DFT results

Crystal & Symmetry & System & Theory & Remark & Result \\
\hline
clean Si(111)-2×2 with adatoms & - & band of the rock of SiH3 bonded to Si (2 modes per cell) at the reacting site after the step Si2H6(g) → Si2H5* + H* (at an adatom and the nearest rest atom (bare Si and bare Si)), 1.5 nm² surface cell & r2SCAN+rVV10 & the product may have lower forms & harmonic vibrational frequency (intensity-weighted average) 503 cm-1; ν̃_harm with H replaced by ²H 413 cm-1 \\
α-quartz silicon dioxide & P3$_2$21, #154 & C substituting for Si neighboring Li at an interstitial site, charge +1, C2 symmetry, local vibrational mode: the highest of 3, in a phonon gap & HSE06 at r2SCAN's lattice & its lab check passed, but had no case like this & ω$_{harm}$ 1033 cm-1 \\
sapphire (aluminum oxide) & - & C substituting for O neighboring C substituting for O, charge +2, C1 symmetry, local vibrational mode: the only one, mainly a stretch of C-C & HSE06 at r2SCAN's lattice & its lab check passed, but had no case like this & ω$_{harm}$ 1921 cm-1 \\
β-Si3N4 & P63/m & Ge on Si's site next to interstitial H, charge +1, C1 symmetry, local vibrational mode: the 2nd highest of 4, a bend or wag of H across its bond to N & RPBE at r2SCAN's lattice & - & ω$_{harm}$ 1360 cm-1 \\